Calculated properties

Ir4Cu [I4/m], (101) surface, 12.8 Å film by DFT-PBEsol -> calculated band-gap energy 0.0 eV
Nb2Te3 [C2/m], (010) surface, 7.3 Å film by MVS -> workfunction 4.7 eV
trigonal Rb$_2$LiCrBr$_6$ [P$\bar{3}$m1], (10$\bar{1}$0) facet, 18.9 Å film by MS1 -> electron affinity (EA) 3.3 eV
L12 Fe3Ga [Pm-3m], Ti substituting for Ga, 25% Ti by DFT (r2SCAN) (remark: doubtful) -> average DOS within approximately ±0.4 eV of the Fermi level 0.631 states/eV per atom, spin polarization around the Fermi energy -43.45 %, total spin magnetic moment of the cell 28.85 μ_B, maximum spin magnetic moment on a single atom 2.643 μ_B
hexagonal LaNi$_2$Al$_3$ [P6/mmm], yttrium incorporated on the lanthanum sublattice ($\mathrm{Y_{La}}$), 1 in 9 by TM (remark: doubtful: it includes the strain energy of another functional's geometry) -> substitution energy E$_{sub}$ -0.3 eV
triclinic SrCl$_4$ [P$\bar{1}$] by DFT-PBEsol -> calculated smallest valence-to-conduction band gap at the same k-point 2.809 eV
monoclinic Pb$_5$CdS$_6$ [C2/m], (010) facet, 12.3 Å film by hybrid DFT (HSE06) -> ionization potential (IP) 4.9 eV
cubic W$_3$Pd [Pm$\bar{3}$n] by PET-OMat-S (machine-learned potential) -> Voigt–Reuss–Hill shear modulus 50.02 GPa, E$_{Hill}$ 141.0 GPa, elastic stiffness constant C$_{11}$ 498.7 GPa, elastic stiffness constant C$_{12}$ 139.8 GPa, elastic stiffness constant C$_{44}$ 12.89 GPa, highest Γ-point phonon frequency of the simulation cell 232.2 1/cm
trigonal K$_2$NaAg$_3$C$_6$N$_6$ [P$\bar{3}$1m], neutral native silver interstitial ($\mathrm{Ag_{i}}$), 54-atom cell, from the pure elements by DFT (LDA) (remark: doubtful: it includes the strain energy of another functional's geometry) -> ΔE$_f$ 1.6 eV
rhombohedral AsP$_3$ [R3], silicon incorporated on the arsenic sublattice ($\mathrm{Si_{As}}$), 1 in 18 by DFT (LDA) (remark: doubtful: it includes the strain energy of another functional's geometry) -> substitution energy E$_{sub}$ 0.5 eV
B19 MoRh by HISS -> calculated band-gap energy 0.0 eV; vs experimental value: MoRh (phase not stated): band gap = 0 eV (a metal, no gap)
RhAl4Ge [I41/amd], (110) surface, 8.4 Å film by DFT-PBEsol -> workfunction 4.4 eV
rhombohedral Nb$_6$Cu$_7$ [R$\bar{3}$m], (10$\bar{1}$1) facet, 12.6 Å film by optB88-vdW -> average DOS within approximately ±0.2 eV of the Fermi level 0.958 states/eV per atom
tetragonal Cs$_2$SeF$_4$Cl$_2$ [I4/m], (101) facet, 11.6 Å film by HISS+SOC -> calculated smallest valence-to-conduction band gap at the same k-point 4.402 eV
rhombohedral NiAg$_2$Cu$_4$ [R3m], (11$\bar{2}$0) facet, 6.6 Å film by r²SCAN+rVV10 -> magnetic moment per atom 0.1 Bohr magnetons per atom
tetragonal Tl$_2$ZnF$_4$ [I4/mmm], (001) facet, 20.7 Å film by PET-MAD-S 1.6 (machine-learned potential) -> specific surface energy 0.1 J/m^2
Nb4Ru5Zn [P4/mmm], (110) surface, 6.7 Å film by DFT (r2SCAN) -> calculated band-gap energy 0.0 eV
MoIrCo2 [P4/mmm], Ag substituting for Ir, 1 in 8 by DFT-PBEsol -> lattice constant a 3.702 angstrom, c lattice constant 3.599 angstrom, average distance from the impurity site to the 12 nearest atoms 2.631 angstrom, volume change per atom 0.470 %
monoclinic ordered Cd$_{0.8}$Hg$_{0.2}$Te$_{0.2}$S$_{0.2}$Se$_{0.6}$ [Pm] by DFT-PBEsol -> ρ 6.043 g/cm3, average nearest-neighbour interatomic distance 2.611 angstrom, c lattice constant 17.84 angstrom, interaxial angle β in the conventional cell 97.97 °, mean bond length at the S site for 4-fold coordination 2.549 angstrom, mean bond length at the Te site for 4-fold coordination 2.783 angstrom
Ta2Ru [P-3m1], Au substituting for Ru, 1 in 12 by BEEF-vdW -> average DOS within approximately ±0.4 eV of the Fermi level 0.608 states/eV per atom
tetragonal Sc$_2$CoSi$_2$ [P4/mbm], (100) facet, 6.1 Å film by PBEsol+DMFT -> calculated band-gap energy 0.0 eV
hexagonal Hf$_6$MnSn$_2$ [P$\bar{6}$2m] by DFT-PBEsol -> average DOS within approximately ±0.4 eV of the Fermi level 0.868 states/eV per atom
HfW3N2 [P4mm], C substituting for N (next to 4 Hf and 2 W), 1 in 8 by DFT (r2SCAN) -> lattice constant a 3.117 angstrom, c lattice constant 7.795 angstrom, average distance from the impurity site to the 6 nearest atoms 2.213 angstrom, volume change per atom 0.424 %
Ir3Ni, (100) film, about 8 Å thick by DFT (r2SCAN) -> average DOS within approximately ±0.2 eV of the Fermi level 1.546 states/eV per atom